Calculated properties

We ran r²SCAN-D4//ωB97X-D3(BJ) on gaseous Mo(iPrCp)⁻ (septet, anion of: (isopropylcyclopentadienyl)molybdenum) and found that its electronic energy of the triplet relative to the septet is 0.78 eV and its electronic energy of the S = 2 state relative to the S = 3 state is 0.64 eV.